r²SCAN+rVV10 predicts that tetragonal MgTe₂Zn [P4̄m2, #115] has a ρ of 4.66 g/cc, a ΔE vs. competing phases of 21 meV atom⁻¹ and a cohesive energy Ec of 2.89 eV atom⁻¹. r2SCAN predicts that triclinic B₃CoFe₂ [P1̄, #2] has a ρ of 7.07 g/cc, a ΔE vs. competing phases of 32 meV atom⁻¹, a cohesive energy Ec of 5.66 eV atom⁻¹ and a density of states at the Fermi level of 0.50 per eV per atom. r2SCAN gives orthorhombic Ca₃In₂P₄ [Pnnm, #58] a ρ of 3.65 g/cc, a ΔE vs. competing phases of -11 meV atom⁻¹ and a cohesive energy Ec of 3.76 eV atom⁻¹. r²SCAN+rVV10 predicts that orthorhombic AlGaSb₂ [Pmn2₁, #31] has a ρ of 4.90 g/cc, a ΔE vs. competing phases of 3 meV atom⁻¹ and a cohesive energy Ec of 3.31 eV atom⁻¹. r2SCAN gives YIr3 [P63/mmc] a ρ of 15.77 g/cc, a ΔE vs. competing phases of 12 meV atom⁻¹, a cohesive energy Ec of 7.00 eV atom⁻¹ and a density of states at the Fermi level of 0.83 per eV per atom. r²SCAN+rVV10 predicts that orthorhombic AcPS [Pnma, #62] has a ρ of 6.34 g/cc, a ΔE vs. competing phases of -48 meV atom⁻¹ and a cohesive energy Ec of 5.39 eV atom⁻¹. r2SCAN gives PbAs2O6 [P21/m] a ρ of 6.35 g/cc, a ΔE vs. competing phases of 72 meV atom⁻¹ and a cohesive energy Ec of 4.17 eV atom⁻¹. As measured, PbAs2O6 (P-31m) has a density of 6.42 g/cm³ (288 K, specific gravity 15/15 C, crystalline salt). r2SCAN gives orthorhombic Au₄BaK₂ [Immm, #71] a ρ of 7.78 g/cc, a cohesive energy Ec of 3.00 eV atom⁻¹ and a density of states at the Fermi level of 0.40 per eV per atom.